When gaseous Zr(OMe)4(PH3)⁺ (doublet, in loosely held pieces, cation of: tetramethoxo(phosphine)zirconium) is calculated with ωB97X-D3(BJ), the shortest zirconium–oxygen distance is 1.894 Å and the Zr–P separation is 4.716 Å.